DFT results

We ran RPBE on rescaled rev-vdW-DF2 geometries on subsurface interstitial H under the Al-terminated Al3Ta(110) surface (1.4 H atoms/nm², most stable site 2.15 to 5 Å deep) (remark: the same calculation in rev-vdW-DF2 missed its lab check on pure metals) and found that its dissociative absorption energy of gaseous H2 per H atom (negative for exothermic uptake) is 0.63 eV and its ΔE vs. H(ads) is 0.47 eV. When subsurface interstitial O under the Si-terminated ZrSi2(021) surface (axes c < a < b, 1.6 O atoms/nm², most stable site up to 2.58 Å deep) is calculated with BEEF-vdW on rescaled rev-vdW-DF2 geometries (remark: the same calculation in rev-vdW-DF2 missed its lab check on pure metals), the E_abs (O reference: H2O(g) − H2(g), exothermic if < 0) is 0.54 eV and the ΔE vs. O(ads) is 1.92 eV. We ran RPBE on rescaled rev-vdW-DF2 geometries on subsurface interstitial Si under the Pd(111) surface (1.7 Si atoms/nm², most stable site 2.15 to 4.3 Å deep) (remark: the same calculation in rev-vdW-DF2 missed its lab check on pure metals; metastable, as a structure with a displaced host atom lies lower) and found that its absorption energy (Si taken from solid Si, negative if exothermic) is -1.02 eV and its ΔE vs. Si(ads) is 0.15 eV. When subsurface interstitial F under the Si-terminated hexagonal MoSi2(10-11) surface (1.4 F atoms/nm², most stable site up to 2.15 Å deep) is calculated with r2SCAN+rVV10 on rescaled rev-vdW-DF2 geometries (remark: the same calculation in rev-vdW-DF2 missed its lab check on pure metals), the E_abs of F (gas ref. HF − 0.5 H2, exothermic negative) is 3.31 eV and the ΔE vs. F(ads) is 4.65 eV. When an interstitial H atom beneath the Ru(10-11) surface (areal hydrogen concentration 1.5 nm⁻², lowest-energy configuration with the atom in the first 2.15 Å below the surface) is calculated with BEEF-vdW on rescaled rev-vdW-DF2 geometries (remark: the same calculation in rev-vdW-DF2 missed its lab check on pure metals), the dissociative absorption energy of gaseous H2 per H atom (negative for exothermic uptake) is 0.59 eV and the ΔE vs. H(ads) is 1.02 eV. We ran rev-vdW-DF2 on subsurface F_i in IrSi(011) (Si termination) (lattice parameters ordered b < a < c, 1.3 atoms nm⁻² F, minimum-energy site at most 2.15 Å deep) (remark: this method missed its lab check on pure metals; a host atom moved far off its site) and found that its E_abs of F (gas ref. HF − 0.5 H2, exothermic negative) is 2.46 eV and its ΔE vs. F(ads) is 4.09 eV. We ran rev-vdW-DF2 on interstitial C beneath the TiN(100) surface (C coverage of 1.4 atoms/nm², most favorable site 2.15 to 4.3 Å beneath the surface) (remark: this method missed its lab check on pure metals; a host atom moved far off its site) and found that its E_abs(C) relative to gas-phase CH4 minus 2 H2 (negative = energetically favorable) is 5.96 eV. When N absorbed interstitially just beneath the RuAl(110) surface with Al/Ru termination (areal nitrogen concentration 1.3 nm⁻², lowest-energy configuration with the atom in the first 2.15 Å below the surface) is calculated with r2SCAN+rVV10 on rescaled rev-vdW-DF2 geometries (remark: the same calculation in rev-vdW-DF2 missed its lab check on pure metals; the slab may have a lower magnetic state), the absorption energy of N relative to NH3(g) − 3/2 H2(g) (negative = exothermic) is 1.32 eV and the ΔE vs. N(ads) is 1.33 eV.